Calculated properties

At the r2SCAN level, MoAlSi (P3212) shows a density ρ of 5.91 g cm⁻³, an energy relative to competing phases of 15 meV atom⁻¹, an E_coh per atom of 5.03 eV/atom and a DOS at EF of 0.55 per eV per atom. According to r²SCAN+rVV10, In7IrSe20 (P1) has a density ρ of 5.50 g cm⁻³, an energy relative to competing phases of 102 meV atom⁻¹ and an E_coh per atom of 3.23 eV/atom. At the r²SCAN+rVV10 level, Co(H2PO2)Cl·H2O (Pbca) shows a density ρ of 2.66 g cm⁻³, an energy relative to competing phases of 78 meV atom⁻¹ and an E_coh per atom of 3.90 eV/atom. According to r²SCAN+U+rVV10, orthoferrite TbFeO3 has a density ρ of 7.76 g cm⁻³ and an energy relative to competing phases of -35 meV atom⁻¹. Experiment gives it a density of 7.657 g/cm³ (single crystal, X-ray density, X-ray diffraction). According to r2SCAN, TaFePd6 (P4/mmm) has a density ρ of 12.27 g cm⁻³, an energy relative to competing phases of -16 meV atom⁻¹, an E_coh per atom of 4.99 eV/atom and a DOS at EF of 0.35 per eV per atom. At the r²SCAN+rVV10 level, Sr8As5Te (I-4) shows a density ρ of 4.67 g cm⁻³, an energy relative to competing phases of 10 meV atom⁻¹, an E_coh per atom of 3.83 eV/atom and a DOS at EF of 0.56 per eV per atom. At the HSE06 level, CaMn16Cr7O32 (P1) shows a density ρ of 4.85 g cm⁻³ and an energy relative to competing phases of 30 meV atom⁻¹. At the r2SCAN level, SmCuGe (P63/mmc) shows a density ρ of 7.92 g cm⁻³, an energy relative to competing phases of -66 meV atom⁻¹ and a DOS at EF of 0.29 per eV per atom. At the r2SCAN level, ZrPd2Cu (I4/mmm) shows a density ρ of 9.85 g cm⁻³, an energy relative to competing phases of 24 meV atom⁻¹, an E_coh per atom of 5.06 eV/atom and a DOS at EF of 0.39 per eV per atom. According to r2SCAN, Gd3AlN (Pm-3m) has a density ρ of 7.54 g cm⁻³, an E_coh per atom of 5.04 eV/atom and a DOS at EF of 0.321 per eV per atom. According to r2SCAN, Ba2La2O5 (Pnma) has a density ρ of 5.63 g cm⁻³, an energy relative to competing phases of 70 meV atom⁻¹ and an E_coh per atom of 6.12 eV/atom. At the r2SCAN level, TlSc4Se3 (P63/mmc) shows a density ρ of 5.98 g cm⁻³, an energy relative to competing phases of 23 meV atom⁻¹, an E_coh per atom of 4.66 eV/atom and a DOS at EF of 0.62 per eV per atom. At the r2SCAN level, Cu2CdSnSe3S (Cm) shows a density ρ of 5.50 g cm⁻³, an energy relative to competing phases of 13 meV atom⁻¹ and an E_coh per atom of 3.30 eV/atom. According to r²SCAN+rVV10, ordered SrZr0.75Ti0.25O3 (P-1) has a density ρ of 5.39 g cm⁻³, an energy relative to competing phases of 15 meV atom⁻¹ and an E_coh per atom of 6.83 eV/atom. At the r2SCAN level, CoOs (Pmma) shows a density ρ of 16.86 g cm⁻³, an energy relative to competing phases of 190 meV atom⁻¹, an E_coh per atom of 6.23 eV/atom and a DOS at EF of 0.76 per eV per atom. At the r²SCAN+U level, inverse spinel CuGa2O4 (Imma) shows a density ρ of 6.21 g cm⁻³ and an energy relative to competing phases of 16 meV atom⁻¹. In experiments on CuGa2O4 (spinel, Fd-3m), the density is 6.17 g/cm³ (X-ray density).